Calculated properties

formula & space group & system & functional & remark & result & experiment \\
\hline
BaNiSn2 & R-3m & - & PET-OMat-S (machine-learned potential) & - & average volume per atom 27.6 Å^3/atom & - \\
NbWMo$_4$ & #35 & - & HSE & - & calculated band-gap energy 0.00 eV & - \\
TaSi$_2$ & #151 & substitutional palladium on the tantalum site, 1 in 9 & r²SCAN & - & a-axis lattice constant 4.747 angstrom; c lattice constant 6.609 angstrom; mean dopant–neighbour distance over the 10 closest atoms 2.722 angstrom; change in average atomic volume -0.312 % & - \\
LaNiGe$_2$(110) surface & #62 & 9.0 Å film & HSE & - & work function 3.79 eV & - \\
chalcopyrite CdGeP$_2$ & #122 & - & LDA+U & - & calculated widest DOS gap near the Fermi level E$_F$ 0.677 eV; calculated HOMO-LUMO gap 0.677 eV & band gap = 1.72 eV (chalcopyrite, 300 K, direct, undoped) \\
LaIrAl3 & I4mm & - & HSE & - & density of states within about 0.4 eV of the Fermi energy 0.495 states/eV per atom & - \\
LaCoO$_3$ & #62 & - & GGA-PBEsol & - & density of states within about 0.4 eV of the Fermi energy 0.829 states/eV per atom & - \\
Co6PdPtNi & Cm & - & r²SCAN & - & density of states within about 0.4 eV of the Fermi energy 0.848 states/eV per atom; spin polarization around the Fermi energy -71.68 %; largest atomic spin magnetic moment 1.961 Bohr magnetons & - \\
HfN & - & (11-20) film, about 8 Å thick & GGA-PBEsol & - & a-axis lattice constant 5.461 angstrom; cell parameter along the b axis 10.61 angstrom; mean nearest-neighbour (NN) spacing 2.134 angstrom; thickness between the outermost atoms 6.179 angstrom & - \\
MgCd$_3$S$_2$Se$_2$ & #42 & substitutional arsenic on the sulfur site, 1 in 8 & DD-r²SCANH & - & calculated HOMO-LUMO gap 1.236 eV; M$_{tot}$ per cell 1 Bohr magnetons; largest atomic spin magnetic moment 0.428 Bohr magnetons & - \\
Sr$_2$Ag$_2$NiO$_2$Se$_2$ & #139 & neutral strontium self-interstitial, 36-atom cell & GGA-PBEsol & doubtful & density of states within about 0.4 eV of the Fermi energy 0.257 states/eV per atom; M$_{tot}$ per cell 0.032 Bohr magnetons; largest atomic spin magnetic moment 0.576 Bohr magnetons; spin polarization around the Fermi energy -30.39 % & - \\
Pb$_5$S$_2$Se$_3$(010) surface & #71 & 12.1 Å film & GGA-PBEsol & - & calculated band-gap energy 0.92 eV & - \\
Ti2Pt3Pd3 & P63/mmc & neutral Pt-on-Pd antisite, 48-atom cell & r²SCAN & - & mean outward relaxation of the nearest neighbours around the defect 0.001 angstrom; displacement d$_{max}$ of the most displaced host atom 0.014 angstrom & - \\
PdNiIn3 & P-3m1 & (10-10) surface, 15.4 Å film & DFT-LDA & - & density of states within about 0.2 eV of the Fermi energy 0.409 states/eV per atom & - \\
CaNi$_3$Si$_2$ & #191 & substitutional zirconium on the calcium site, 1 in 6 & HISS & - & density of states within about 0.4 eV of the Fermi energy 0.408 states/eV per atom & - \\
Sc$_2$Mn$_3$Al & #166 & - & mBEEF & doubtful: it includes the strain energy of another functional's geometry & formation energy per atom 0.02 eV atom⁻¹ & - \\
ZnAs$_2$ & #14 & substitutional cadmium on the zinc site (site 1 of 2), 1 in 16 & GGA-PBEsol & - & substitution energy E$_{sub}$ 0.49 eV & - \\
CaCoGa$_4$ & #11 & substitutional nickel on the cobalt site, 1 in 4 & GGA-PBEsol & - & density of states within about 0.4 eV of the Fermi energy 0.451 states/eV per atom & - \\
La$_3$Ir$_2$ & #148 & substitutional yttrium on the lanthanum site (14-fold site), 1 in 18 & GGA-PBEsol & - & substitution energy E$_{sub}$ -0.30 eV & - \\
SrPbTeO$_6$ & #149 & neutral strontium self-interstitial, 27-atom cell, from the pure elements & rev-vdW-DF2 & doubtful: it includes the strain energy of another functional's geometry & energy of formation -3.17 eV & - \\
CuAl2-type CuIn$_2$ & - & - & GGA-PBEsol & - & B$_0$ 77 GPa & - \\
kesterite Cu2ZnSnSe4 & I-4 & Cr substituting for Sn, 12.5% Cr & r²SCAN & - & M$_{tot}$ per cell 2 Bohr magnetons; largest atomic spin magnetic moment 2.928 Bohr magnetons & - \\
HfZrPtSe6 & P3m1 & neutral Pt-on-Se antisite (site 5 of 6), 36-atom cell, from the pure elements & HSE & doubtful: it includes the strain energy of another functional's geometry & energy of formation 1.70 eV & - \\
Pb$_2$SnS$_2$Se & #164 & - & HISS & - & calculated band-gap energy 0.55 eV & - \\